Formula & Case & Method & Remark & Result \\
\hline
surface step CH$_{3}$C* + O* → CH$_{2}$C* + OH* on the (100) face of iridium & - & rev-vdW-DF2 & - & C-H distance in the transition state (breaking bond) 1.37 Å; H-O distance in the transition state (forming bond) 1.26 Å; magnitude of the transition state's imaginary frequency (rigid slab) 1293 cm-1; net Bader charge on the adsorbate in the transition state -0.76 e; zero-point correction to the forward barrier -0.11 eV \\
surface step Ru(acac)2(CO)$_{2}$* → Ru(CH$_{3}$C(O)CHC(CH$_{2}$)O)(acac)(CO)$_{2}$* + H* on a slab of Ru(0001) carrying 23.9 preadsorbed B atoms per nm² & 1.59 nm² cell, acac: acetylacetonate & rev-vdW-DF2 & the surface itself rearranges; the search may have missed a lower arrangement of the layer & C-H distance in the transition state (breaking bond) 1.77 Å; magnitude of the transition state's imaginary frequency (rigid slab) 564 cm-1; net Bader charge on the adsorbate in the transition state -1.89 e; zero-point correction to the forward barrier -0.17 eV \\